Computed values

1. a-Al2O3 (7.2 OH/nm²), C atom (in a molecule with no bond to the surface; bonded to 3 H and Hf; one of 2 alike) of intact adsorbed HfCp2Me2, adsorbed at a surface density of 0.90 × 10¹⁴ per cm²: r²SCAN ΔSCF on r²SCAN+rVV10 geometries (remark: not checked against measurements; one small patch, and a learned potential made the glass; the surface is metastable, as it has a lower form) core-level C 1s binding-energy shift (relative to C bonded to 3 H and Hf in gaseous HfCp2Me2) -0.61 eV, initial-state part of the C 1s shift (relative to C bonded to 3 H and Hf in gaseous HfCp2Me2) 0.02 eV, final-state (screening) part of the C 1s shift (relative to C bonded to 3 H and Hf in gaseous HfCp2Me2) -0.63 eV
2. an extra Ge atom in amorphous SiBCN with 8% H, charge 0, mean over cells: PBEsol on r²SCAN geometries (remark: not checked against measurements; the glass is a bond-switching model; the guest binds to a flaw of the glass in some cells; a lower path may be missing) barrier to migrate 10 Å from its lowest site 2.42 eV
3. gaseous AlMe(NEtMe), name: (ethylmethylamido)(methyl)aluminium: binary-encounter-Bethe (BEB) theory on G0W0 levels//ωB97X-D3(BJ) (remark: not checked against measurements) total electron-impact ionization cross section at 50 eV 17.8 Å², total electron-impact ionization cross section at 70 eV 18.4 Å², total electron-impact ionization cross section at 100 eV 17.6 Å², total electron-impact ionization cross section at 200 eV 13.6 Å², total electron-impact ionization cross section at 500 eV 7.80 Å², total electron-impact ionization cross section at 1000 eV 4.69 Å²
4. magnesium adatom on zinc (0001): DFT-PBEsol (remark: the same calculation in r2SCAN+rVV10 missed its lab check on barriers) hopping diffusion barrier in the easiest direction 0.010 eV